Computed values

Formula	Symmetry	Theory	Mean free path of electrons at 300 K [nm]
OsTcWSc	F-43m	phonons alone in r2SCAN, at 300 K	44.0
ThNiAl	P-62m	phonons alone in PBEsol, at 300 K	6.3